Simulation summary

We ran DD-r²SCAN on antisite N on the Al sublattice (N_Al) in AlN (aluminium nitride) (overall spin moment 0 μB when the defect charge is 0, 1 μB when it is -1, metastable arrangement when it is -1) (remark: a lower electronic state was found; such values missed their lab check) and found that its vertical emission energy for radiative electron capture at charge state 0 is 0.67 eV, its vertical defect-to-conduction-band transition energy, initial charge -1 is 4.71 eV, its vertical luminescence energy for valence-band hole capture, initial defect charge -1 is 1.94 eV and its vertical valence-band-to-defect transition energy, initial charge 0 is 5.98 eV. We ran r²SCAN+rVV10 on the tetragonal (P42/nmc) phase of HfO2 doped with Sm on 6.25% of cation sites, with 1.56% of the O sites vacant for charge compensation (zero external stress, random alloy modelled by one Hf30Sm2O63 SQS) (remark: the tetragonal cell is distorted, and is tetragonal only on average) and found that its mass density is 10.372 g/cm3 and its effective polar phonon wavenumber is 225 1/cm. When cyclo[SiSiSi] adsorbed on Ir(111) is calculated with optB88-vdW//rev-vdW-DF2 (remark: the same calculation in rev-vdW-DF2 missed its lab check; an adsorbate's atoms are at most weakly bonded to each other), the E_form using SiH4 gas and H2 gas as references is -4.02 eV. We ran DFT (LDA) on TiO2 (rutile) (pseudomorphic (001) layer on IrO2, SG P42/mnm, ideal rutile axes a ≤ b) (remark: the same calculation in r2SCAN+rVV10 missed its lab check; r2SCAN+rVV10 missed a lab check of how strain shifts anatase's soft mode; undoped rutile TiO2 comes out much too soft) and found that its soft-mode frequency along the a axis is 151 1/cm, its b-axis soft-mode frequency is 151 1/cm, its frequency of the c-polarised soft phonon is 158 1/cm, its fractional soft-mode contribution to ε_ion along a is 0.94, its ratio of the soft-mode dielectric strength to the ionic permittivity along b is 0.94 and its soft-mode share of the c-axis lattice permittivity is 1. We ran LC-ωPBE-D3(BJ)/SMD//B3LYP-D4 on the formation of SiH2(OH)2 and GeH4 from H2O and SiH2(OH)(GeH3) in aqueous solution (1 mol dm⁻³ in pure water, undissociated forms, no explicit solvent) (remark: checked against only a few measurements) and found that its reaction free energy at 25 °C is -93.4 kJ/mol. When the gas-phase proton-transfer reaction SiH2Cl2 + (CH3)3CNH2 → SiH2ClNHC(CH3)3 + HCl is calculated with transition-state theory with Eckart tunneling on PW6B95-D3(BJ)//ωB97X-D3(BJ) (remark: the same calculation in ωB97M-V missed its lab check on rates), the log₁₀ of the rate coefficient in cm³ molecule⁻¹ s⁻¹ at 100 °C in the high-pressure limit is -17.9, the log₁₀ of the rate coefficient in cm³ molecule⁻¹ s⁻¹ at 200 °C in the high-pressure limit is -17.3, the log₁₀ of the rate coefficient in cm³ molecule⁻¹ s⁻¹ at 300 °C in the high-pressure limit is -16.9 and the log₁₀ of the rate coefficient in cm³ molecule⁻¹ s⁻¹ at 400 °C in the high-pressure limit is -16.6. We ran DFT (r2SCAN) on an O atom (bonded to 2 In and 2 Zn; 3.84 Å from the defect) at an O vacancy holding one H (charge +1; as H on metal; the missing O was bonded to 1 In, 1 Ga and 2 Zn; nearest metals Ga at 1.9 Å, In at 2.3 Å, Zn at 2.6 Å, Zn at 3.1 Å and In at 3.6 Å) in InGaZnO4 in the amorphous state (remark: such values missed their lab check; a learned potential made the glass; includes a lasting rearrangement of the glass) and found that its oxygen-17 quadrupolar coupling C_Q is 2.68 MHz and its η (EFG) is 0.09. We ran r²SCAN ΔSCF on Mg on Si's site next to P on Si's site in beta-Si3N4 [P63/m] (charge -1, atom: Mg with 4 N at 1.93 to 1.98 Å, part of the defect) (remark: such values missed their lab check, which had only other elements; the frozen core may make Mg's shifts 10 to 20% too large) and found that its Mg 2p core-level binding energy shift relative to substitutional Mg on the Si site in charge state -2 is 0.72 eV, its initial-state component of the Mg 2p XPS chemical shift, referenced to magnesium substituting for silicon in the -2 charge state is 0.72 eV and its core-hole screening contribution to the Mg 2p binding-energy shift with respect to substitutional Mg_Si with charge -2 is 0.00 eV. When an O atom (bonded to 1 In and 2 Ga; 3.28 Å from the defect) at an O vacancy (charge +2; the missing O was bonded to 1 In, 2 Ga and 1 Zn; nearest metals Ga at 1.9 Å, Ga at 2.2 Å, Zn at 2.3 Å, In at 2.7 Å and Ga at 3.0 Å) in amorphous 2:3:1 indium-gallium-zinc oxide is calculated with HSE06 on r²SCAN geometries (remark: such values missed their lab check; a learned potential made the glass), the oxygen-17 quadrupolar coupling C_Q is 6.04 MHz. When brittle cleavage on a (110) plane containing an interstitial hydrogen layer in InP (indium monophosphide) [F-43m] (8.11 H nm⁻² = 2 H per 2D primitive cell, cell charge q = 0, layer spacing d = 2.09 Å at the cut, both sides (In + P)-terminated) is calculated with DFT (r2SCAN) (remark: the guests' form in the crystal is probably only metastable; on a k-mesh that may miss the band edges), the calculated band gap at a rigid opening of 0.25 Å is 0.86 eV, the calculated band gap at a rigid opening of 0.45 Å is 0.77 eV, the calculated band gap at a rigid opening of 0.65 Å is 0.71 eV, the calculated band gap at a rigid opening of 0.9 Å is 0.63 eV, the calculated band gap at a rigid opening of 1.4 Å is 0.50 eV and the calculated band gap at a rigid opening of 2.2 Å is 0.45 eV. When CN_ad → C_ad + N_ad on Al/Ir-terminated IrAl(110) is calculated with r²SCAN+rVV10//rev-vdW-DF2 (remark: the same calculation in rev-vdW-DF2 missed its lab check), the intrinsic activation energy of the surface step, from the adsorbed reactant is 2.61 eV. We ran LC-ωPBE-D3(BJ)/SMD//B3LYP-D4 on the aqueous cleavage of the Al-Sb bond of Al(OH)2(H2O)-SbH2 (a cluster model of AlSb) by H3PO4 (3 further explicit waters, etchant at 1 mol/L, a path on which the metal first binds the new group) (remark: this method missed its lab check; includes the metal's uptake of water; the metal may hold too few waters) and found that its reactant-complex free energy at 25 °C, referenced to the free reactants is -19.2 kJ/mol, its Gibbs free energy of the first transition state (Al-O bond formation) relative to the separated reactants at 25 °C is 16.3 kJ/mol, its free-energy difference at 25 °C (first intermediate, with the bond intact and a non-water entering group attached to the metal, minus separated reactants) is -39.9 kJ/mol, its Gibbs free energy of TS2 (Al–Sb bond cleavage) relative to the separated reactants at 25 °C is 1.2 kJ/mol, its Gibbs energy of the second intermediate relative to the separated reactants (with the bond broken and a new group other than water on the metal, 25 °C) is -14.6 kJ/mol and its relative Gibbs energy of the third transition state (hydrogen transfer, 25 °C, separated reactants = 0) is -11.7 kJ/mol. We ran rev-vdW-DF2 on r²SCAN+rVV10 geometries on the reaction Si-F + HBr → Si-Br + HF of one molecule with one Si-F bond in FSG (SiOF) with 7 at.% F (modeled as Si36F8O68) (single site chosen for low product energy, bond length: 1.58 Å, attacked Si coordination: 1 F + 3 O, leaving F coordination: 1 Si) (remark: not checked against measurements; the glass is a bond-switching model) and found that its relative energy ΔE of the reactant complex (free gas + empty glass = 0) is -0.40 eV. When an O atom (bonded to C and Al; one of 3 alike) of gaseous triisopropoxoaluminium (Al(OiPr)3) (free molecule) is calculated with RPBE ΔSCF on r²SCAN+rVV10 geometries (remark: its lab check passed, but lacked some of these elements), the O 1s core ionization energy (vacuum-level reference, calibrated using one measured peak) is 536.80 eV and the ΔE_B(O 1s) relative to O bound to 2 H in H2O(g) is -3.10 eV. When layered hexagonal (held flat) AlN with La on 8.33% of the cation sites (clamped to the wurtzite phase's (0001) plane at 0% biaxial strain, one quasi-random Al44La4N48 cell) is calculated with DFT-PBEsol (remark: not checked against measurements), the relative energy (wurtzite film = 0) is 408.4 meV per formula unit. When the band of the Si-Cl stretch of Cl bonded to Si (mixed with the motion of the slab's own bonds; one mode per cell) on Si(111) slab with a single Cl atom adsorbed on every top-layer atom (cell covering 1.2 square nanometres) is calculated with DFT-PBEsol, the ν̃_harm is 572 1/cm.